DFT results

zinc-blende AlAs (space group F-43m), interstitial H, charge +1 / r2SCAN meta-GGA / d(H–As) to the closest As atom 1.54 angstrom / d(H–Al) to the closest Al atom 1.83 angstrom / 2nd shortest H-Al interatomic distance around H 3.16 angstrom / H–Al distance (3rd to 4th nearest Al atoms) 3.18 angstrom / H–As distance (2nd to 3rd nearest As atoms) 3.22 angstrom / separation between hydrogen and its 4th closest neighboring arsenic atom 3.24 angstrom